Computed values

Calculations on α-cristobalite germanium dioxide(0 0 1) (7.3 Å film) with PW91 (remark: doubtful: it includes the strain energy of another functional's geometry) yield a surface energy of 1.39 J/m². Calculations on the (10-10) surface of MnBi (P63/mmc) (3.7 Å film) with GGA-PBEsol yield a surface energy of 0.77 J/m². With MEAM (force field), we obtain for PtCu2(11-20) (P-3m1) (6.7 Å film) a surface energy of 1.73 J/m². Calculations on Ag2Na2OTe(1 0 0) (Cmm2) (16.3 Å film) with GGA-PBE yield a surface energy of 0.20 J/m². With rigid-ion Morse (force field), we obtain for Mg2Zn3O5(1 0 0) (C2/m) (3.4 Å film) a surface energy of 1.27 J/m². Calculations on Cd4S2SeTe(0 1 0) (Cm) (6.4 Å film) with GGA-PBEsol yield a surface energy of 0.31 J/m². With LDA, we obtain for a (0 0 1) slab of Au (gold) (8.2 Å film) (remark: doubtful: it includes the strain energy of another functional's geometry) a surface energy of 1.39 J/m². When Au (Fm-3m) is measured, the mean surface energy is 1.41 J/m² (at melting point, in vacuum, zero creep). With GGA-PBEsol, we obtain for Mn2Fe2Co(0 1 0) (Cm) (4.8 Å film) (remark: doubtful) a surface energy of 3.21 J/m². Calculations on CdZnO2(11-20) (P3m1) (6.7 Å film) with r²SCAN yield a surface energy of 0.84 J/m². Calculations on the (100) surface of KCoMnAs2 (I-4m2) (5.7 Å film) with PW91 (remark: doubtful: it includes the strain energy of another functional's geometry) yield a surface energy of 0.97 J/m². Calculations on the (111) surface of vacancy-ordered double perovskite Cs2SnBr6 (Fm-3m) (18.7 Å film) with GGA-PBE (remark: doubtful: it includes the strain energy of another functional's geometry) yield a surface energy of 0.04 J/m². Calculations on the (110) surface of MgCuSn (F-43m) (6.5 Å film) with GGA-PBEsol yield a surface energy of 1.03 J/m². With GGA-PBEsol, we obtain for PdPtGe2(1 0 0) (Pmn21) (5.5 Å film) a surface energy of 1.38 J/m². With MACE-MPA-0 (machine-learned potential), we obtain for NiAg2Al5(1 1 0) (Pmm2) (7.0 Å film) a surface energy of 0.65 J/m². Calculations on the (110) surface of Heusler Co2MnSi (Fm-3m) (7.9 Å film) with GGA-PBEsol yield a surface energy of 2.49 J/m². Calculations on Nb6AsP5(0 1 0) (Imm2) (10.1 Å film) with PET-OMAD-S (machine-learned potential) yield a surface energy of 2.91 J/m². With GGA-PBEsol, we obtain for Sr4SSe3(10-10) (R-3m) (5.0 Å film) a surface energy of 0.78 J/m². Calculations on Pd4Se(0 0 1) (P-421c) (8.5 Å film) with GGA-PBE (remark: doubtful: it includes the strain energy of another functional's geometry) yield a surface energy of 1.06 J/m². Calculations on orthorhombic copper germanium selenide(1 0 0) (8.0 Å film) with GGA-PBEsol yield a surface energy of 0.36 J/m². With GGA-PBEsol, we obtain for rock-salt tin selenide(1 1 0) (6.4 Å film) a surface energy of 0.56 J/m². With PET-OMat-S (machine-learned potential), we obtain for the (10-10) surface of TiCrSb2 (P-3m1) (3.5 Å film) a surface energy of 0.94 J/m². With GGA-PBEsol, we obtain for a (11-20) slab of KCrS2 (potassium chromium disulfide) (R-3m) (5.4 Å film) a surface energy of 0.60 J/m². Calculations on SnGeSe2(1 1 0) (Cmc21) (8.3 Å film) with LDA yield a surface energy of 0.42 J/m². With SevenNet-0 (machine-learned potential), we obtain for rock-salt cadmium oxide(0 0 1) (11.8 Å film) a surface energy of 0.52 J/m². In experiments on CdO (Fm-3m), the mean surface energy is 0.5 J/m² (rough surface enthalpy from heat of dissolution of powder, heat of solution calorimetry).